Calculated properties

rSCAN gives Ag1 Hf1 Pd1 (space group I4mm) a cell volume per atom of 17.5 Å^3/atom.
r2SCAN gives MgIn2S3 (space group P-3m1) a cell volume per atom of 20.9 Å^3/atom.